Computed values

wurtzite GaN (P63mc), Mg on Ga's site next to interstitial F, charge -1, spin 1/2, about Cs symmetry, nucleus: Ga with 4 N at 1.94 to 1.95 Å, 4.15 Å from the atom with the most spin, mean of 2 alike | DD-PBE0 on HSE06 geometries (remark: the isotropic part lacks core polarization) | A_iso(⁶⁹Ga): -2.67 MHz | Ga-69 dipolar hyperfine constant A_dip (A∥ = A_iso + 2A_dip): 1.75 MHz
otherwise clean AlSb(110), reaction C(CH3)3* → H* + CH2C(CH3)2(g) (β-hydride elimination; the group's β H atom goes to a surface Sb atom that is bonded to its site) at two bonded surface atoms (Al-C(CH3)3 and bare Sb), 1.61 nm² cell | HSE06-D3(BJ)//r2SCAN+rVV10 (remark: not checked against measurements; a lower path may exist) | activation energy E_a: 1.83 eV | energy barrier of the reverse surface reaction, from adsorbed products: 0.49 eV
P21/c monoclinic phase of ZrO2 with Ca dopants on 3.12% of cation sites and Nb co-dopants on 6.25%, stress-free, Zr29Nb2CaO64 SQS supercell, one configuration | LDA (remark: not checked against measurements) | energy difference from the polar Pca2_1 phase, E − E(Pca2_1): -36.9 meV per formula unit
monoclinic HfO2 (P21/c), calcium-titanium pair (Ca_Hf–Ti_Hf), charge -1, spin 1/2, about C1 symmetry, nucleus: O with 1 Ti at 1.87 Å, 1 Hf at 2.12 Å and 1 Ca at 2.53 Å, 2.16 Å from the atom with the most spin | HSE06 (remark: this charge is never the stable one) | ¹⁷O isotropic hyperfine coupling constant: -51.1 MHz | ¹⁷O anisotropic HFCC A_aniso (A∥ = A_iso + 2A_aniso): -64.4 MHz | ¹⁷O NQCC: -6.18 MHz | EFG asymmetry (V_xx − V_yy)/V_zz: 0.55 | N↑ − N↓ in the atom's Voronoi cell: 0.402 electrons | atomic s spin population ρ_s (PAW sphere): 0.009 electrons
a single Ta adatom at an A step (with a square microfacet) of Ir(111) | transition-state theory on PBEsol with r2SCAN+rVV10's prefactor (remark: the same calculation in r2SCAN+rVV10 missed its lab check on barriers) | k_terrace per path for hopping (T = 25 °C): 380 s⁻¹ | k_terrace per path for hopping (T = 100 °C): 36000 s⁻¹ | k_terrace per path for hopping (T = 250 °C): 6.4e+06 s⁻¹ | k_terrace per path for hopping (T = 400 °C): 1.1e+08 s⁻¹
adsorbed IrCl(CO)3 on IrAl(110) (mixed Al/Ir termination, CH3CH(CH2)CH3 precoverage 2.0 nm⁻²), periodic surface cell of 1.02 square nanometres | r2SCAN+rVV10//rev-vdW-DF2 (remark: the same calculation in rev-vdW-DF2 missed its lab check on clean surfaces; a bond is so stretched that an adsorbate may be little more than its pieces; an adsorbed state may be short-lived; it may split as it lands) | adsorption energy E_ads (negative = bound): -4.05 eV
defective α-AlF3(01-12) surface with one AlF3 added as an ad-unit, reaction Al(OiPr)* + 2 F* → AlF2(OiPr)(g) at the added Al atom (originally bonded to 5 F), in-plane supercell area: 1.92 nm2 | ωB97M-V//r2SCAN+rVV10 (remark: not checked against measurements) | desorption energy (E_des) of the etch product: 3.98 eV
α-quartz SiO2 (P3221), Zr on Si's site next to interstitial O, net spin 0 μB at charge 0 and 1 μB at charge -1 | DD-r2SCAN (remark: a lower electronic state was found; such values missed their lab check) | vertical excitation energy from the defect level to the CBM, initial charge state -1: 8.68 eV | vertical emission energy for recombination of a valence band hole with the defect in charge state -1: 1.90 eV
Pca2₁ HfO2 with 3.12% Be on cation sites, compensated by vacancies on 1.56% of O sites, (111)-oriented film at -2% biaxial strain, single Hf31BeO63 special quasirandom structure, lowest unconstrained polarization-switching path found for 32 formula units | r2SCAN (remark: not checked against measurements) | energy barrier for polarization reversal: 37.5 meV per formula unit
bare β-Si3N4(10-10), Cl atom (bonded to B) of intact adsorbed BCl3, coverage 0.76 per nm² | HSE06 ΔSCF on r2SCAN+rVV10 geometries (remark: not checked against measurements; at best metastable, as a reacted form is lower; a bond of the surface opens) | Cl 2p3/2 XPS chemical shift referenced to the Cl atom bonded to B in the free BCl3 molecule: -0.54 eV
a-In2O3, O atom (bonded to 4 In at 2.12 to 2.36 Å), defect-free quenched configuration #7 | r2SCAN (remark: such values missed their lab check; a learned potential made the glass) | ¹⁷O C_Q: -3.09 MHz | electric-field-gradient (EFG) asymmetry η: 0.66
amorphous In-Ga-Zn oxide (In:Ga:Zn = 5:1:6), O atom (bonded to 1 In, 1 Ga and 2 Zn; 2.92 Å from the defect) at an O vacancy (charge 0; the missing O was bonded to 2 In and 2 Zn; nearest metals In at 1.8 Å, In at 1.9 Å, Zn at 2.0 Å, Zn at 2.6 Å and Ga at 3.7 Å) | LAK on r2SCAN geometries (remark: such values missed their lab check; a learned potential made the glass) | ¹⁷O C_Q: -3.32 MHz